Computed values

With LC-ωPBE-D3(BJ)/SMD//B3LYP-D4, we obtain for the Zr–O bond-breaking reaction of the ZrO2 model cluster Zr(OH)3-OZr(OH)3 with HO2⁻ (O–O bond retained) in water (3 additional explicit water molecules, 1 M etchant, pathway in which the metal first binds the incoming group) (remark: this method missed its lab check; includes the metal's uptake of water; the metal may hold too few waters; forms with a further bridge, which can be much lower, were left out) a ΔG‡ of TS4 (Zr–O bond scission) measured from the separated reactants at 25 °C of -91.7 kJ/mol and a ΔG of the product complex vs. separated reactants (25 °C) of -102.0 kJ/mol.
Calculations on HF2⁻ attack on a SiF3-OSiH3 cluster representing SiO2 with Si–O bond rupture in aqueous medium (6 additional explicit water molecules, 1 M etchant, associative mechanism) with PBE0-D3(BJ)/SMD//B3LYP-D4 (remark: this method missed its lab check) yield a ΔG‡ of TS4 (Si–O bond scission) measured from the separated reactants at 25 °C of -10.5 kJ/mol and a ΔG of the product complex vs. separated reactants (25 °C) of -17.0 kJ/mol.
With r2SCAN-D4/SMD//B3LYP-D4, we obtain for aqueous-phase acidic hydrolysis of the silicon–nitrogen bond by H3O⁺ in silicon nitride modeled as the SiF3-N(SiH3)2 cluster (2 additional explicit water molecules, 1 M etchant, associative mechanism) (remark: this method missed its lab check) a ΔG‡ of TS4 (Si–N bond scission) measured from the separated reactants at 25 °C of 38.1 kJ/mol and a ΔG of the product complex vs. separated reactants (25 °C) of -9.6 kJ/mol.
With LC-ωPBE-D3(BJ)/SMD//B3LYP-D4, we obtain for the aqueous cleavage of the Si-O bond of Si(OH)2-O in the ring Si(OH)2O(SiH2O)3 (a cluster model of SiO2) by HF (3 further explicit waters, etchant at 1 mol/L, associative path) (remark: this method missed its lab check) a ΔG‡ of TS4 (Si–O bond scission) measured from the separated reactants at 25 °C of 48.2 kJ/mol.
With PBE0-D3(BJ)/SMD//B3LYP-D4, we obtain for the Si–N scission of a water-solvated silicon nitride cluster (Si(NH2)F2-NHSiH3) by H3PO4 in combination with the H3O⁺ cation (associative reaction path, 1 M etchant as a preformed complex, 3 added explicit waters) (remark: this method missed its lab check; in ωB97M-V/SMD it lies below a neighboring minimum, so is no barrier from that side) a ΔG‡ of TS4 (H transfer) measured from the separated reactants at 25 °C of -73.4 kJ/mol.